Computed values

r²SCAN gives the (100) facet of tetragonal YCu2Ga2 intermetallic [P4/nmm, No. 129] (4.0 Å slab) a work function Φ of 4.1 eV.
rVV10 gives a substitutional tin impurity at the tellurium site (SnTe) in 2H-WTe2 (substituted fraction x = 1/16) (remark: doubtful) a M_tot per cell of 0.183 μ_B and a largest local magnetic moment (spin contribution) of 0.023 μ_B.
HSE06 predicts that orthorhombic Cs2Ca2H2Cl3F [Fmmm, No. 69] has an incompressibility of 28 GPa.
LDA gives an ultrathin sheet of monoclinic VSn2S4Se2 [C2/m, No. 12] (number of layers: 2) a density of states within about 0.2 eV of the Fermi energy of 0.453 states/eV per atom, a near-E_F spin polarization of 73.03 % and a largest local magnetic moment (spin contribution) of 0.995 μ_B.